DFT results

LuRh$_{4}$B$_{4}$ (#137)
functional: r2SCAN
volumetric mass density: 10.14 g/cc
energy above the convex hull of competing phases: 21 meV/atom
E$_{coh}$: 6.27 eV atom⁻¹
Fermi-level density of states: 0.44 per eV per atom

Ca2PN3 (Cmce)
functional: r2SCAN
volumetric mass density: 3.39 g/cc
energy above the convex hull of competing phases: -227 meV/atom
E$_{coh}$: 4.98 eV atom⁻¹

PbS (#63), interstitial aluminum
functional: the study of a defect (r2SCAN+rVV10, against HSE06's band edges)
formation energy of the defect with the Fermi level at mid-gap, under growth conditions that favour it: 0.35 eV
ΔE$_{f}$ of the interstitial (E$_{F}$ at mid-gap, μ of the pure element): -1.01 eV

Ta$_{4}$NbRh (#65)
functional: r2SCAN
net magnetization: 0.00 μB per atom

K$_{4}$Zr$_{5}$O$_{12}$ (#164)
functional: r2SCAN
net magnetization: 0.00 μB per atom

ilmenite NaBiO3 (R-3)
functional: optB86b-vdW
net magnetization: 0.00 μB per atom

La$_{12}$Ni$_{6}$Ge (#204)
functional: r2SCAN
volume: 27.5 A^3/atom

CaSc$_{2}$Se$_{4}$ (#227), interstitial hydrogen
functional: r2SCAN+rVV10, against HSE06's band edges
donor transition level below the conduction band minimum: 0.81 eV
acceptor CTL w.r.t. VBM: 1.80 eV
depth of the defect's deepest level from the nearer band edge: 0.81 eV

LiAlSe2 (Pna21)
functional: r2SCAN+rVV10
volumetric mass density: 3.47 g/cc
energy above the convex hull of competing phases: -93 meV/atom
E$_{coh}$: 3.94 eV atom⁻¹

CaCrTi(PO4)3 (R3c)
functional: r2SCAN+U
calculated E$_{g}$^dir: 2.62 eV

Ga3AlP4 (I-42m), Co on Al's site
functional: r2SCAN, against HSE06's band edges
donor transition level below the conduction band minimum: 2.04 eV
acceptor CTL w.r.t. VBM: 0.66 eV
depth of the defect's deepest level from the nearer band edge: 0.66 eV

CsK$_{2}$Au$_{3}$Sb$_{2}$ (#166), interstitial tellurium
functional: the study of a defect (r2SCAN+rVV10, against HSE06's band edges)
formation energy of the defect with the Fermi level at mid-gap, under growth conditions that favour it: 1.96 eV
ΔE$_{f}$ of the interstitial (E$_{F}$ at mid-gap, μ of the pure element): 0.84 eV